Computed values

Compound; System; Functional; Remark; Number of contacts per unit area between film O and electrode W atoms [per nm²]; Smallest interatomic separation between film-side O and electrode-side W [Å]; Average O(film)–W(electrode) contact distance [Å]; Number of contacts per unit area between film Hf and electrode W atoms [per nm²]; Smallest interatomic separation between film-side Hf and electrode-side W [Å]; Average Hf(film)–W(electrode) contact distance [Å]
orthorhombic (Pca2_1) Hf0.5Zr0.5O2(001) ferroelectric capacitor with W(110) electrodes at zero bias; 8 cation planes thick, ordered alloy, bcc W strained to fit the film, abrupt single-domain model, polarization counted from cubic fluorite, with 1/6 O added for each outermost cation at its top interface, polarized toward the top interface, at the interface that the polarization points away from; r2SCAN+rVV10; not checked against measurements; 18.9; 2.06; 2.18; 13.9; 2.94; 3.47